{"compound": "Fe₃Pd₂Pt", "space_group": "Cmmm, no. 65", "method": "PBEsol with spin-orbit coupling, self-consistent", "self-consistent PBEsol magnetocrystalline anisotropy constant K [MJ/m³]": 3.15, "MAE per magnetic atom (PBEsol, self-consistent) [meV]": 0.541}
{"compound": "FeIrGa", "space_group": "Pnma, no. 62", "method": "PBEsol with spin-orbit coupling, self-consistent", "self-consistent PBEsol magnetocrystalline anisotropy constant K [MJ/m³]": 3.41, "MAE per magnetic atom (PBEsol, self-consistent) [meV]": 0.861}